DFT results

crystal	space group	system	theory	result
CrHfAs2	P-3m1	-2% biaxial strain in the (0001) plane	PBEsol	electronic density of states near the Fermi level (within about 0.4 eV) 0.483 states/eV per atom; maximum phonon frequency at Γ (simulation cell) 270.1 cm⁻¹; largest on-site spin moment 2.556 Bohr magnetons; energy relative to the unstrained structure 7.095 meV atom⁻¹; direction-averaged in-plane stress σip (positive for tension) -3.344 GPa
CaTaO3	Imma	-	r2SCAN	electronic density of states near the Fermi level (within about 0.4 eV) 0.320 states/eV per atom
Zr2FeZn3	R-3m	-	PBEsol+SOC	electronic density of states near the Fermi level (within about 0.4 eV) 0.926 states/eV per atom; largest on-site spin moment 1.694 Bohr magnetons; max. abs. orbital moment on a single atom 0.064 Bohr magnetons
Os2AlInO8	P-1	-	PBEsol	electronic density of states near the Fermi level (within about 0.4 eV) 0.517 states/eV per atom; spin polarisation in the vicinity of the Fermi level -5.00 %; Hill-averaged shear modulus GH 97.98 GPa; E_Hill 256.9 GPa; maximum phonon frequency at Γ (simulation cell) 758.8 cm⁻¹; largest on-site spin moment 0.531 Bohr magnetons
WVC2	P-6	-	HSE06	electronic density of states near the Fermi level (within about 0.4 eV) 0.243 states/eV per atom
IrAuSn4	P4/mmm	-	PBEsol	electronic density of states near the Fermi level (within about 0.4 eV) 0.429 states/eV per atom
Ga4N3As	Cm	-	LDA	electronic density of states near the Fermi level (within about 0.4 eV) 0.067 states/eV per atom
TiZn	P4/mmm	-	r2SCAN	electronic density of states near the Fermi level (within about 0.4 eV) 0.547 states/eV per atom; spin polarisation in the vicinity of the Fermi level 7.23 %; largest on-site spin moment 0.766 Bohr magnetons